Simulation summary

* Ca₂N₂Br in C2/c, #15: r2SCAN wavelength of the reflectance dip 570 nm, reflectance R(λ_dip) 10 %
* NaPb₂OsO₆ in P2₁/c, #14: r2SCAN ⟨V_Bader⟩(Na) 7.7 Å3, ⟨V_Bader⟩(Pb) 19.8 Å3, ⟨V_Bader⟩(Os) 9.4 Å3, ⟨V_Bader⟩(O) 13.3 Å3
* Ba₂Mg₄Zn₃Ga in P-4m2, #115: r2SCAN Ba 5d projected DOS at the Fermi level (states/eV per Ba atom) 1.13, Zn 3d projected DOS at the Fermi level (states/eV per Zn atom) 0.004, Ga 4s projected DOS at the Fermi level (states/eV per Ga atom) 0.038, Ga 4p projected DOS at the Fermi level (states/eV per Ga atom) 0.74
* TlNiMo₂O₈ in P-3m1, #164: r²SCAN+U V_zz at the Tl nucleus -21.0 ×10²¹ V/m², η_Q(Tl) 0.18, V_zz at the Ni nucleus 0.53 ×10²¹ V/m², η_Q(Ni) 0.06, magnitude of C_Q(Ni) 2.07 MHz, maximum nickel nuclear quadrupole resonance (NQR) frequency 1.04 MHz